First-principles data

formula	symmetry	functional	net magnetic moment [μB/atom]
VMoS2Se2	P-6m2	PBE+D3(BJ)	0.14
YFeO₃ (yttrium orthoferrite)	Pm-3m	GGA-PBEsol	0.53